{"compound": "hexagonal WC(11-20) grown on bct In(101)", "method": "r2SCAN+rVV10", "work of separation W_sep [J/m²]": 2.50, "shortest nearest-neighbor distance across the interface [angstrom]": 2.31, "contact potential difference Φ(WC) − Φ(In) [eV]": 0.801}
{"compound": "P63mc BeO(10-10) on Pnma BeAl2O4(100)", "method": "r2SCAN+rVV10", "work of separation W_sep [J/m²]": 2.94, "shortest nearest-neighbor distance across the interface [angstrom]": 1.64, "interfacial dipole shift [eV]": -0.337}
{"compound": "hexagonal Ru7B3(0001)/cubic Rb2SnCl6(111) contact", "method": "r2SCAN+rVV10 with HSE06 band edges", "remark": "this method failed a lab check: a barrier's change between two metals on one substrate", "Schottky barrier Φn [eV]": 0.979, "Schottky barrier Φp [eV]": 2.80}
{"compound": "B1 LiF(100)/t-ZrO2(001) heterostructure", "method": "r2SCAN+rVV10 with HSE06 band edges", "valence-band edge of LiF above that of ZrO2 [eV]": -1.70, "conduction-band edge of LiF above that of ZrO2 [eV]": 4.45}
{"compound": "K contact to ZnS(110)", "method": "r2SCAN with HSE06 band edges", "remark": "this method failed a lab check: a barrier's change between two contacts on one III–V crystal; this method failed a lab check: a barrier's change between two nitrides or other such compounds on Si or Ge", "Schottky barrier Φn [eV]": 0.0438, "Schottky barrier Φp [eV]": 3.31}
{"compound": "cubic Ti3AlN", "space_group": "Pm-3m", "method": "r2SCAN", "energy released on reaction with solid magnesium [eV per Mg atom]": 0.00, "relative mass increase Δm/m0 for the first Mg uptake step [%]": 0.0}
{"compound": "cubic KCl(100) grown on cubic LaP(100)", "method": "r2SCAN+rVV10", "work of separation W_sep [J/m²]": 0.709, "shortest nearest-neighbor distance across the interface [angstrom]": 3.12, "interfacial dipole shift [eV]": -1.35}
{"compound": "GaP0.375Sb0.625/In0.125Al0.875P heterostructure (substrate: GaAs(001))", "method": "HSE06 + SOC", "conduction-band edge of In0.125Al0.875P above that of GaP0.375Sb0.625 [eV]": -0.474, "valence-band edge of GaP0.375Sb0.625 above that of In0.125Al0.875P [eV]": 1.50, "computed energy gap of GaP0.375Sb0.625 [eV]": 0.919, "computed energy gap of In0.125Al0.875P [eV]": 1.95}
{"compound": "trigonal Ag2F(10-10) grown on tetragonal ZnF2(110), fit 2", "method": "r2SCAN+rVV10", "remark": "this method failed a lab check: work of separation", "work of separation W_sep [J/m²]": 0.819}
{"compound": "In0.25Ga0.75As/Al0.625Ga0.375As0.8125Sb0.1875 on In0.25Ga0.75As(001)", "method": "HSE06 + SOC", "conduction-band edge of Al0.625Ga0.375As0.8125Sb0.1875 above that of In0.25Ga0.75As [eV]": 0.729, "valence-band edge of In0.25Ga0.75As above that of Al0.625Ga0.375As0.8125Sb0.1875 [eV]": 0.118, "computed energy gap of In0.25Ga0.75As [eV]": 0.883, "computed energy gap of Al0.625Ga0.375As0.8125Sb0.1875 [eV]": 1.73}
{"compound": "Pnma CaTiO3(100) on Ia-3 Lu2O3(110)", "method": "r2SCAN+rVV10", "work of separation W_sep [J/m²]": 1.44, "shortest nearest-neighbor distance across the interface [angstrom]": 2.20, "interfacial dipole shift [eV]": 0.124}
{"compound": "Fm-3m Al(111) on R3m InGaZnO4(11-20)", "method": "r2SCAN+rVV10", "shortest nearest-neighbor distance across the interface [angstrom]": 1.80, "interfacial dipole shift [eV]": 0.182}